Simulation summary

## Ba2CaMoO6 in I4/m
vdW-DF-C09 results
elastic constant C33: 232.6 GPa
elastic constant C44: 6.50 GPa
Poisson's ratio (Hill average): 0.385

## CuGaTi2O6 in R3
GGA-PBE results
elastic constant C33: 245.8 GPa
elastic constant C44: 40.26 GPa
Poisson's ratio (Hill average): 0.345
longitudinal speed of sound in a polycrystal: 6.904 km/s
transverse speed of sound in a polycrystal: 3.355 km/s
elastic Debye temperature: 512.9 K

## Ga4TeSeS2 in P3m1
LDA results
elastic constant C33: 43.27 GPa
elastic constant C44: 16.11 GPa
Poisson's ratio (Hill average): 0.236

## GaS in R-3m
PBE+D3(BJ) results
elastic constant C33: 39.08 GPa
elastic constant C44: 10.49 GPa

## Na2CdPbO4 in I-4m2, under an applied pressure of 3 GPa
GGA-PBEsol results
elastic constant C33: 128.9 GPa
elastic constant C44: 51.91 GPa

## Rb2SnF6 in P-3m1
GGA-PBE results
elastic constant C33: 31.38 GPa
elastic constant C44: 7.44 GPa
Poisson's ratio (Hill average): 0.310
longitudinal speed of sound in a polycrystal: 2.918 km/s
transverse speed of sound in a polycrystal: 1.533 km/s
elastic Debye temperature: 193.9 K

## WMoSe4 in P-6m2
optB88-vdW results
elastic constant C33: 47.45 GPa
elastic constant C44: 12.38 GPa
Poisson's ratio (Hill average): 0.234

## In2ScAlN4 in P3m1, at the lattice parameters of In2GaAlN4
GGA-PBE results
elastic constant C33: 270.3 GPa
elastic constant C44: 41.74 GPa